Simulation summary

DFT (PBEsol) run on CaBa3O4 in Pm-3m (remark: doubtful: two programs disagree under PBEsol) finished: heat of formation = -2.63 eV per atom
hybrid DFT (HSE06) run on Zn2CaCs2Se3S in Cm finished: heat of formation = -1.35 eV per atom
PET-OMat-S (machine-learned potential) run on AlGa5Mn6 in Cmmm finished: heat of formation = -0.17 eV per atom
r2SCAN+D3(BJ) run on GaAgS2 in Pmn2_1 (remark: doubtful: it includes the strain energy of another functional's geometry) finished: heat of formation = -0.56 eV per atom [lab value: GaAgS2 (I-42d): formation enthalpy = -302.8 kJ/mol (298 K, EMF)]
r2SCAN+SOC run on Ti8C3P2N3 in P-3m1 finished: heat of formation = -1.42 eV per atom
RPA@r2SCAN run on SnZr3O8 in I-42m finished: heat of formation = -3.20 eV per atom
mBEEF run on Sr4SbTe2Cl in I4/mmm (remark: doubtful: it includes the strain energy of another functional's geometry) finished: heat of formation = -1.87 eV per atom
hybrid DFT (HSE06) run on Ag3Ni2PtO6 in C2/m (remark: doubtful: it includes the strain energy of another functional's geometry) finished: heat of formation = -0.67 eV per atom
rVV10 run on Pb4Sr2I11Br in Pm finished: heat of formation = -1.37 eV per atom
MACE-MPA-0 (machine-learned potential) run on SnAl2Co8Mn4Si in C2/m finished: heat of formation = -0.33 eV per atom
rVV10 run on Sn4TiS5Se5 in Cm finished: heat of formation = -0.54 eV per atom
r2SCAN+rVV10 run on NiSiSe in Pca2_1 finished: heat of formation = -0.35 eV per atom
rev-vdW-DF2 run on CaNi2Ga2 in P4/nmm (remark: doubtful: it includes the strain energy of another functional's geometry) finished: heat of formation = -0.47 eV per atom
DFT-LDA run on Mo2TiZrGe2 in Pmn2_1 (remark: doubtful: it includes the strain energy of another functional's geometry) finished: heat of formation = -0.56 eV per atom
DFT (PBEsol) run on Zn6AgAu8 in R-3 finished: heat of formation = -0.12 eV per atom
SOGGA run on AlMn2Si in I4/mmm (remark: doubtful: it includes the strain energy of another functional's geometry) finished: heat of formation = -0.35 eV per atom
DFT (PBEsol) run on Ga2Sc6N in Fm-3m finished: heat of formation = -0.83 eV per atom
DFT (r2SCAN) run on Sn2Zn2PSb3 in C2 (remark: doubtful: it includes the strain energy of another functional's geometry) finished: heat of formation = -0.13 eV per atom
r2SCAN+rVV10 run on RhMnTiHf in P4mm finished: heat of formation = -0.57 eV per atom
r2SCAN+D3(BJ) run on Ga2InTe2Se in Cm finished: heat of formation = -0.48 eV per atom
DFT (r2SCAN) run on Sn2CuNi in P-3m1 finished: heat of formation = -0.11 eV per atom
MACE-MPA-0 (machine-learned potential) run on Ga2VZr6 in P-62m finished: heat of formation = -0.26 eV per atom
SevenNet-0+D3(BJ) (machine-learned potential) run on HfP2O6ClF in P3m1 finished: heat of formation = -2.62 eV per atom
PBEsol+D3 run on LiH3S2 in C2/m (remark: doubtful: it includes the strain energy of another functional's geometry) finished: heat of formation = -0.56 eV per atom